Computed values

Compound & Space group & System & Method & Remark & Result \\
\hline
Al & Fm-3m & Lomer edge dislocation, Burgers vector 1/2⟨110⟩, line along ⟨110⟩, glide plane (001), core structure: compact, dipole array with cores 42 Å apart & GGA-PBEsol & not checked against measurements & total dislocation energy per unit length, core plus elastic 0.764 eV/Å; dislocation excess volume per unit length 10.8 Å³/Å \\
InAs & F-43m & perfect screw dislocation, Burgers vector 1/2⟨110⟩, line along ⟨110⟩, lowest core structure found, dipole array with cores 21 Å apart & LAK on r2SCAN geometries & not checked against measurements; a split core, whose energy depends on the cell; the lowest core is split in two, so its energy depends on the cell & total dislocation energy per unit length, core plus elastic 0.635 eV/Å \\
hexagonal Zr & P6$_{3}$/mmc & ⟨a⟩-type edge dislocation on the prismatic plane, Burgers vector 1/3⟨11-20⟩, line along [0001], glide plane (1-100), dipole array with cores 25 Å apart & GGA-PBEsol & not checked against measurements & total dislocation energy per unit length, core plus elastic 0.634 eV/Å; elastic energy prefactor Kb²/(4π) of the dislocation line 0.219 eV/Å; dislocation excess volume per unit length 0.8 Å³/Å \\
cubic BP & F$\bar{4}$3m & perfect dislocation of pure screw character, Burgers vector 1/2⟨110⟩, line along ⟨110⟩, lowest core structure found, dipole array with cores 16 Å apart & HSE06 on r2SCAN geometries & not checked against measurements; a split core, whose energy depends on the cell; the lowest core is split in two, so its energy depends on the cell & total dislocation energy per unit length, core plus elastic 1.625 eV/Å \\
cubic GaSb & F$\bar{4}$3m & interstitial Frank partial, Burgers vector 1/3⟨111⟩, line along ⟨110⟩, fault plane (111), lowest core structure found, dipole array with cores 22 Å apart & dielectric-dependent r2SCAN hybrid on r2SCAN geometries & not checked against measurements; the cell has little or no gap, so it may not be converged; an electronic state is unsure & average line energy of the Ga- and Sb-terminated dislocation cores, sum of core, elastic strain and fault terms 0.869 eV/Å \\
cubic C & Fd$\bar{3}$m & Shockley partial with its Burgers vector at 30° to the dislocation line, Burgers vector 1/6⟨112⟩, line along ⟨110⟩, glide plane (111), core structure: glide set, with its core atoms paired along the line, dipole array with cores 11 Å apart & HSE06 on r2SCAN geometries & not checked against measurements & E$_{core}$ + E$_{el}$ + E$_{SF}$ per unit length of dislocation 1.594 eV/Å \\
cubic Cu & Fm$\bar{3}$m & edge dislocations with b = 1/2⟨110⟩, Burgers vector 1/2⟨110⟩, line along ⟨112⟩, glide plane (111), dipole array with cores 22 Å apart & RPBE on PBEsol geometries & not checked against measurements & total dislocation energy per unit length, core plus elastic 0.484 eV/Å \\
cubic CSi & F$\bar{4}$3m & 60° perfect dislocation, Burgers vector 1/2⟨110⟩, line along ⟨110⟩, glide plane (111), core structure: Si core: glide set, with a 5/7 ring and its core atoms paired along the line; C core: glide set, with a 5/7 ring and a single period, dipole array with cores 15 Å apart & HSE06 on r2SCAN geometries & not checked against measurements & total dislocation energy per unit length, core plus elastic, averaged over the C and Si cores 2.442 eV/Å \\